Formula, Symmetry, Method, Remark, Result
In1 Lu1 O6 Zn3, No. 160, DFT-r2SCAN, -, density 6.762 g/cm³; mean distance to the nearest neighbour 2.003 Å; lattice constant a 3.435 Å; lattice constant c 41.95 Å; mean distance from the Lu site to its 5 nearest neighbours 2.088 Å
TaCu, P-6m2, MACE-MPA-0 (machine-learned potential), without LO-TO splitting, top optical phonon 163 cm⁻¹